Calculated properties

isolated Pb adatom on clean β-Mo₂N(001) / rev-vdW-DF2 / dTS(ad–N), shortest, lowest-barrier hop 2.54 angstrom / saddle-point height over the outermost atom of the clean surface, lowest-energy hopping path 2.12 angstrom / net Bader charge at the saddle point of the lowest-energy hopping path 0.16 e / magnitude of the adatom's Hirshfeld magnetic moment (spin only) at the easiest hop's transition state 0.00 μB
gas-phase conversion of Al(CH₃)(OH)Cl to Al(OH)₂Cl via protonolysis by H₂O with release of CH₄ / PW6B95-D3(BJ)//ωB97X-D3(BJ) / enthalpy change from reactants to products at 298 K -125.4 kJ mol⁻¹
gallium(III) nitride, Ca–Mg complex (Ca(Ga)–Mg(Ga)), charge -1, spin 1/2, about Cs symmetry, nucleus: Ga with 4 N at 1.94 to 1.95 Å, 3.35 Å from the atom with the most spin / HSE06 hybrid DFT / ⁶⁹Ga quadrupole coupling constant 4.03 MHz / electric field gradient asymmetry parameter 0.15 / net spin within the atom's Voronoi cell -0.002 electrons / s-orbital spin population in the atom's PAW sphere -0.001 electrons / atomic p spin population ρp (PAW sphere) -0.001 electrons
trimolybdenum silicide in Pm3̄n, cubic, isolated [111] nanowire with a diameter of 0.59 nm, made, 16 atoms per repeat, as Mo12Si4 / r2SCAN meta-GGA (remark: not checked against measurements; magnetic here, unlike the bulk, perhaps spuriously) / excess energy with respect to bulk at 0 K 1.856 eV per atom / effective surface energy γ_eff at 0 K (excess energy per nominal area) 3.02 J m⁻²
amorphous mixed oxide of indium, gallium and zinc in the atomic proportions 4:1:1, O atom (bonded to 4 In at 2.06 to 2.35 Å) (the lower in coupling of 2 such), defect-free, quenched sample 5 / HSE06 on r2SCAN geometries (remark: such values missed their lab check; a learned potential made the glass) / ¹⁷O quadrupolar coupling constant C_Q -3.27 MHz
fluorinated α-Al2O3(0001), with 15.3 bridging F per nm², band of the antisymmetric Al-F stretch of F bonded to two Al (mixed with the Al-F stretch of F bonded to two Al; the higher in wavenumber of 2 such; 2 modes per cell), 1.4 nm² cell / r2SCAN+rVV10 (remark: not checked against measurements) / IR intensity per cell with the field normal to the surface 65 km/mol
B-Nb2O5 in C2/c, In on Nb's site / DD-RSH-CAM / In off-site displacement, q = 0 0.11 angstrom
Ni3Al in Pm-3m, interstitial Br, under 1 bar each of HBr and H2, if no compound forms / r2SCAN+rVV10 on rescaled r2SCAN geometries (remark: not checked against measurements; run without spin, though r2SCAN would give the crystal moments; the small cell strains the interstitial, raising its energy) / log₁₀ ceq (dissolved Br atoms per host atom, T = 100 °C) -90.2 / log₁₀ ceq (dissolved Br atoms per host atom, T = 400 °C) -52.4 / log₁₀ ceq (dissolved Br atoms per host atom, T = 800 °C) -34.9
rhombohedral perovskite lanthanum aluminum oxide, Rh-for-La substitution / r2SCAN with HSE06 band edges / zero-phonon line energy E_ZPL for capture of an electron by the defect with charge 0 2.67 eV / dFC (electron capture, initial charge state 0) 1.28 eV / average phonon energy ⟨ħω⟩ for electron trapping at a defect of charge 0 78 meV / lower-bound Huang-Rhys factor for capture of an electron by the defect with charge 0 16.3 / configuration-coordinate crossing-point barrier for electron capture by the 0 charge state 0.38 eV / free-to-bound emission linewidth at room temperature (electron capture in charge state 0) 0.78 eV
A2 (bcc) Mo as an ideal crystal, pulled normal to (110) at 0 K with the lateral lattice held and no shear, in its smallest cell, which allows no slip / RPBE (remark: not checked against measurements) / theoretical tensile strength from the maximum of the normal stress–strain curve 40.9 GPa
Si0.5Ge0.5(100)-(2×1), with one H on each dimer atom, etch step (*Ge)(*Si)SiF2 + HF(g) + H2O(g) → (*Ge)SiF3 + *SiH + H2O(g) (HF breaking the Si-Si back bond, with H2O as the proton's relay; once the site has reacted with 1 HF), at the Si that starts bonded to F at 1.60, F at 1.61, Si at 2.35 and Ge at 2.39 Å, whose 2.35 Å bond breaks, 1.22 nm² cell / rev-vdW-DF2//r2SCAN+rVV10 (remark: r2SCAN+rVV10 missed its lab check on barriers; a lower path may exist; one random arrangement of the alloy) / E_act (adsorbed reactants → TS) 1.18 eV / E(TS) − E(separated reactants) 0.42 eV / reverse barrier from the adsorbed products 1.64 eV
Si₃N₄ on polar-face Al₀.₂₅Ga₀.₇₅N, N dangling bond (backed by two Al and one Ga) (charge -1; 0.9 Å into the Al0.25Ga0.75N from the interface at the N face (000-1) of Al0.25Ga0.75N; nearest its centre are N at 0.0 Å, Al at 1.8 Å and Al at 1.8 Å) in a stack / PBEsol on HSE06 geometries (remark: atoms' shifts narrowly missed their lab check; one small model of the interface) / defect-induced N 1s BE shift in the initial-state approximation (one atom, 0.0 Å from the defect center) -2.24 eV / initial-state contribution to the defect-induced Al 2p binding-energy shift ΔEB, averaged over 2 atoms at a distance of 1.8 Å from the defect center -0.95 eV / defect-induced Ga 2p BE shift in the initial-state approximation (one atom, 1.8 Å from the defect center) -0.93 eV / defect-induced Ga 2p BE shift in the initial-state approximation (one atom, 2.9 Å from the defect center) -0.52 eV / average initial-state N 1s BE shift due to the defect for the 2 atoms in the lower-valued of 2 groups 3.0 Å from its center -0.56 eV / initial-state contribution to the defect-induced N 1s binding-energy shift ΔEB of an individual atom 3.0 Å from the defect center (algebraically higher of 2 distinct shifts at that distance) -0.48 eV
monoclinic (P21/c) HfO2 with Al on 3.12% of the cation sites and P on 3.12% of the cation sites, stress-free, one quasi-random Hf30AlPO64 cell / r2SCAN+rVV10 / mean static relative permittivity at constant strain 17.5 / lowest principal clamped static permittivity ε^S 14.9 / intermediate principal component of the static permittivity tensor (clamped) 18.2 / greatest principal value of the static relative permittivity tensor at zero strain change 19.5
R3m γ-InSe with 2% As_Se (As concentration 3.4×10²⁰ cm⁻³), bulk layered crystal, periodic array of neutral dopants, site beside 3 In (in its layer's lower half, along z), at the undoped r2SCAN+rVV10 lattice, site symmetry 3m, no spin-orbit coupling / r2SCAN on r2SCAN+rVV10 geometries (remark: not checked against measurements; another form is close in energy, and other methods may prefer it) / number of valence-band holes per acceptor 1
free-standing (001) slab of monoclinic (P21/c) Hf₀.₅Zr₀.₅O₂ with 6 cation layers, Hf and Zr in alternate planes, 2×1 cell, bare, doped with 1 Ge for Hf per 53 Å² cell, dopants in the outermost cation layer at the face with the lower vacuum level before doping / PBEsol on r2SCAN+rVV10 geometries (remark: the same calculation in r2SCAN+rVV10 missed its lab check; includes a lasting rearrangement of the host) / Ge segregation energy from the middle of the slab, negative values favourable -1.078 eV per Ge
4H-carborundum, B–S complex (B(Si)–S(C)), 4H polytype, charge +1, on the Si site with 4 C at 1.88 to 1.89 Å and the C site with 4 Si at 1.88 to 1.90 Å, atom: S with 1 B at 2.07 Å and 3 Si at 2.18 to 2.19 Å, part of the defect / HSE06 ΔSCF on r2SCAN geometries (remark: such values missed their lab check, which had only other elements) / S 2p binding energy minus that of sulfur substituting for carbon in charge state +2 -0.76 eV
beta-trisilicon tetranitride in P6₃/m, hexagonal, Hf–P complex (Hf(Si)–P(Si)), charge 0, spin 1/2, about C1 symmetry, nucleus: Si with 4 N at 1.66 to 1.74 Å, 3.05 Å from the atom with the most spin / PBEsol on HSE06 geometries (remark: this charge is never the stable one) / net spin within the atom's Voronoi cell 0.011 electrons
gaseous SiMe3(NC4H8), name: trimethyl(pyrrolidino)silane / binary-encounter-Bethe (BEB) theory on G0W0 levels//ωB97X-D3(BJ) (remark: not checked against measurements) / electron energy at the peak of the ionisation cross section 71 eV
O vacancy decorated with 2 H atoms near the amorphous La₂O₃/amorphous SiO₂ interface, 6.0 Å into the amorphous SiO2 from interface 1 / r2SCAN meta-GGA (remark: one site in one model; not checked against measurements) / reaction energy of passivation with H₂ as the atomic reservoir, EF at midgap of amorphous La₂O₃ (negative if exothermic) -1.26 eV
an extra Ta atom in amorphous Ni50Zr50, relaxed from the largest voids, mean over sites / r2SCAN meta-GGA (remark: a learned potential made the glass) / Bader partial charge of tantalum at rest, not at the saddle point 0.09 e / QTAIM atomic volume of Ta at the equilibrium position 19.8 Å³ / atomic magnetic moment of Ta at a local energy minimum 0 μB / shortest interatomic distance from Ta after relaxation 2.48 angstrom
AlH(N(CH₃)₃)/NiAl(100) (Al-terminated) / optB88-vdW//rev-vdW-DF2 (remark: the same calculation in rev-vdW-DF2 missed its lab check) / formation energy ΔEf with respect to solid aluminum and gaseous CH₄, NH₃ and H₂ 0.60 eV
niobium metal in Im3̄m, cubic, Sc in solid solution / optB86b-vdW on r2SCAN geometries (remark: the same calculation in r2SCAN missed its lab check on differences between solutes) / Q_vac (equilibrium, from the most stable site) 2.98 eV
otherwise Cl-covered Ge(001)-2×1, reaction C2H4(g) → C2H4* (addition to dangling bonds; one C atom bonds to each site) at the two atoms of one dimer (bare Ge and bare Ge), 2.56 nm² cell / transition-state theory on HSE06-D3(BJ)//r2SCAN+rVV10 with a ωB97M-V cluster correction (remark: r2SCAN+rVV10 missed its lab check on barriers) / common logarithm of the barrier-crossing frequency per free site, in s⁻¹, from the gas at 1 Torr and 400 °C 4.7 / common logarithm of the barrier-crossing frequency per free site, in s⁻¹, from the gas at 1 Torr and 500 °C 4.3 / log k (base 10, s⁻¹) referenced to the adsorbed state, T = 300 °C 7.5 / log k (base 10, s⁻¹) referenced to the adsorbed state, T = 400 °C 8.2 / log k (base 10, s⁻¹) referenced to the adsorbed state, T = 500 °C 8.7
a-Ga₂O₃, reaction Ga-O + HF → Ga-F + H-O of one molecule with one Ga-O bond, at one 1.9 Å bond picked as typical, with the attacked Ga bonded to 4 O, and the leaving O to 3 Ga at angles of 101° and 137° to the bond / r2SCAN on r2SCAN+rVV10 geometries (remark: the same calculation in r2SCAN+rVV10 missed its lab check on reaction energies; a learned potential made the glass; other bonds change too; the search is unsure in glasses with a metal; the molecule falls apart with no barrier; includes a lasting rearrangement of the glass) / energy change on reaction, starting from the free gas and the gas-free glass (negative when favoured) -0.10 eV
Si(110), with one H on each top Si atom, etch step (*Si)(*SiH)2SiH + I(g) → (*Si)(*SiH)2Si• + HI(g) (I• taking H), 1.25 nm² cell / HSE06-D3(BJ)//r2SCAN+rVV10 with a CCSD(T) cluster correction (remark: this method missed its lab check on barriers; a barrierless path may exist; no saddle was found; semilocal DFT tends to lower or remove radicals' barriers) / E_act (adsorbed reactants → TS) 0.47 eV
diffusion of the pair of substitutional W and a vacancy on Ti sites along the (131) twin boundary in C54 TiSi2, with a the shortest axis and c the longest / r2SCAN meta-GGA (remark: not checked against measurements) / segregation energy relative to the same defect in bulk TiSi₂ (negative = favourable) -1.10 eV
clean (010) face of orthorhombic NiSi (Pnma, shortest axis b), I atom (bonded to Ti, and to Ni of the surface; one of 2 alike) of intact adsorbed TiI4, coverage 0.89 per nm² / r2SCAN ΔSCF on r2SCAN+rVV10 geometries (remark: its lab check passed, but had no case like this; the thin slab distorts; the surface is metastable, as it has a lower form; partly dissociated, with a bond stretched by over 18%; at best metastable, as a reacted form is lower) / I 3d5/2 BE (vs. EF, one-point calibration to experiment) 619.08 eV
aqueous-phase deprotonation step [Pt(C₃H₂O₄)(H₂O)₂] → [Pt(C₃H₂O₄)(OH)(H₂O)]⁻ + H⁺, ligand, in any protonation state: malonate / ωB97M-V/C-PCM//B3LYP-D4 with no outer waters and a literature proton hydration energy (remark: the same calculation in ωB97M-V/SMD missed its lab check; a structure keeps a stray imaginary mode) / pKa (25 °C) 2.9
aluminium nitride, Li–vacancy complex (Li(Al)–V(N)), charge -1 / r2SCAN meta-GGA (remark: such values missed their lab check) / mean N 1s BE shift vs. defect-free bulk in the initial-state approximation (2 atoms 2.5 Å from the defect centre, lower-valued of 2 groups at this distance) -1.55 eV / N 1s BE(defective) − BE(pristine), initial state only, single atom, higher-valued of 2 kinds of site at 2.5 Å from the defect centre -1.43 eV / N 1s binding energy shift relative to defect-free bulk in the initial-state approximation (single atom 2.9 Å from the defect centre) -0.31 eV / mean initial-state N 1s binding energy shift of 2 atoms at 3.2 Å from the defect centre, relative to the pristine crystal -0.24 eV
amorphous In-Ga-Zn oxide (In:Ga:Zn = 3:1:1), nearest metal to an H on metal at interstitial H (charge -1) / LAK on r2SCAN geometries (remark: such values missed their lab check, which had only other elements; a learned potential made the glass; some sites aren't minima in HSE06; some sites include a lasting rearrangement of the glass; most sites probably have a lower form) / unsigned ¹¹⁵In QCC (C_Q), avg. of 18 In sites 269 MHz / smallest absolute ¹¹⁵In quadrupole coupling constant C_Q among 18 sites where the atom is In 129 MHz / highest absolute value of C_Q(¹¹⁵In) across 18 sites occupied by indium 428 MHz / site-to-site variation in the absolute ¹¹⁵In quadrupole coupling constant C_Q (1σ, 18 indium sites) 80 MHz / site-averaged ¹¹⁵In quadrupolar coupling magnitude abs(C_Q) over 4 sites bonded to 4 O and 1 H 262 MHz / site-averaged ¹¹⁵In quadrupolar coupling magnitude abs(C_Q) over 14 sites bonded to 5 O and 1 H 271 MHz
gaseous Ga(tBu)3, name: tris(tert-butyl)gallium / binary-encounter-Bethe (BEB) theory on G0W0 levels//ωB97X-D3(BJ) (remark: not checked against measurements) / total electron impact ionisation cross-section at 70 eV 39.7 Å² / total electron impact ionisation cross-section at 100 eV 38.3 Å² / total electron impact ionisation cross-section at 200 eV 30.2 Å² / total electron impact ionisation cross-section at 500 eV 17.8 Å² / total electron impact ionisation cross-section at 1000 eV 10.8 Å²
zinc-blende GaAs in F-43m, Si on As's site next to interstitial H, in its lowest form at each charge / DD-r2SCAN / lowest eigenvalue of the elastic dipole tensor in charge state 0 (positive for lattice expansion) 3.2 eV / middle principal value of the elastic dipole tensor Pij at q = 0 (positive = expands the crystal) 3.2 eV / highest principal component of the elastic dipole tensor, P_max (charge state 0, positive for expansion of the host) 6.2 eV